Calculated properties

Calculations on the (11-20) surface of K2Si (R-3m) with r2SCAN+rVV10 yield a γ_surf of 0.3 J/m2.
With r2SCAN+rVV10, we obtain for SnBiTe3(0001) (P-31m, trigonal) a γ_surf of 0.1 J/m2.